{"formula": "HfZrO4", "sg": "Cmmm", "case": "Co on Hf's site, with the pure elements as reservoirs", "xc": "HSE06", "remark": "a hybrid suits this metal reservoir poorly; not checked against measurements", "formation energy with Fermi level at valence band top (charge -3) [eV]": 17.58}
{"formula": "zinc-blende ZnS", "case": "Al_i center, growth conditions chosen to minimise the dopant's formation energy, Al chemical potential -0.28 eV referenced to the element", "xc": "r2SCAN with HSE06 band edges", "remark": "a lower state may be missing; the guest may have taken a host atom's site; not checked against measurements", "formation energy with Fermi level at valence band top (charge +1) [eV]": 1.49}
{"formula": "GaAlSb2", "sg": "P-4m2", "case": "Ba on Al's site, an ordered alloy, in the growth that favours it most, with chemical potentials relative to the elements of -2.47 eV for Ba and -0.37 eV for Al", "xc": "r2SCAN+rVV10 with HSE06 band edges", "remark": "not converged with the cell's size; not checked against measurements", "formation energy with Fermi level at valence band top (charge 0) [eV]": 3.05, "formation energy with Fermi level at valence band top (charge -1) [eV]": 3.57, "formation energy with Fermi level in mid gap [eV]": 3.02}
{"formula": "Al7BN8", "sg": "No. 8", "case": "Li_B center, chemically ordered alloy, growth conditions giving the lowest formation energy, Δμ(Li) = -0.66 eV, Δμ(B) = -1.72 eV with respect to elemental Li and B", "xc": "r2SCAN with HSE06 band edges + a polaron self-interaction correction", "remark": "the host itself is unstable; the chemical potentials are unsure; not converged with the cell's size; not checked against measurements", "formation energy with Fermi level at valence band top (charge -1) [eV]": 2.68}
{"formula": "ordered Ga0.125Al0.875N", "sg": "No. 8", "case": "Sc_Ga center, chemically ordered alloy, growth conditions giving the lowest formation energy, Δμ(Sc) = -3.06 eV, Δμ(Ga) = 0 eV with respect to elemental Sc and Ga", "xc": "r2SCAN with HSE06 band edges + a polaron self-interaction correction", "remark": "not checked against measurements", "formation energy with Fermi level at valence band top (charge +1) [eV]": 1.15}
{"formula": "hafnon (HfSiO4)", "case": "Ag_i center, growth conditions chosen to minimise the dopant's formation energy, Ag chemical potential 0 eV referenced to the element", "xc": "r2SCAN with HSE06 band edges", "remark": "a lower state may be missing; not checked against measurements", "formation energy with Fermi level at valence band top (charge +2) [eV]": 0.52, "formation energy with Fermi level at valence band top (charge +1) [eV]": 1.96, "formation energy with Fermi level at valence band top (charge 0) [eV]": 7.57, "formation energy with Fermi level at valence band top (charge -1) [eV]": 12.59, "formation energy with Fermi level in mid gap [eV]": 5.58}
{"formula": "ordered Ga0.875Al0.125As", "sg": "No. 216", "case": "Sc_Ga center, ordered alloy, 24g site, 4 As nearest neighbours at a mean 2.46 Å, under the growth conditions most favourable to the defect, Δμ_Sc = -3.19 eV, Δμ_Ga = -0.9 eV", "xc": "r2SCAN with HSE06 band edges", "remark": "not checked against measurements", "formation energy with Fermi level at valence band top (charge 0) [eV]": 1.61, "formation energy with Fermi level in mid gap [eV]": 1.61}
{"formula": "rhombohedral YOF", "sg": "No. 166", "case": "P_Y center, Δμ_i = 0 for all elements, relative to the elemental phases", "xc": "HSE06", "remark": "a hybrid suits this metal reservoir poorly; not checked against measurements", "formation energy with Fermi level at valence band top (charge -2) [eV]": 17.08}